Calculated properties

Task: estimate the r2SCAN+rVV10 result for In$_{2}$Se$_{3}$ in Cmc2$_{1}$.
Answer: magnetic moment 0.00 μ_B/atom

Task: estimate the r2SCAN+D4 result for MoSiN$_{3}$H in R3m.
Answer: density 4.83 g/cm3 and energy above the convex hull of competing phases -9 meV per atom

Q: What does DFT (r2SCAN) give for Sc$_{7}$HfAg$_{4}$Ga$_{4}$ in P$\bar{4}$3m?
A: The maximum on-site magnetic moment is 0.43 μ_B, the magnetisation μ$_{0M}$ is 0.06 T and the abs((N_↑ − N_↓)/(N_↑ + N_↓)) at E$_{F}$ is 13 %.

Q: What does DFT (r2SCAN) give for IrBe in Pm$\bar{3}$m?
A: The spin polarization of the current (negative for minority spin) is 0.00 %, the minimum plasma energy ħω_p over all directions is 10.07 eV, the maximum plasma frequency over all directions is 10.07 eV, the resistivity × mean free path (ρλ) is 4.8 10⁻¹⁶ Ω m², the ρ$_{0λ}$ along the optimal transport axis is 4.8 10⁻¹⁶ Ω m² and the highest ρλ among the transport axes is 4.8 10⁻¹⁶ Ω m².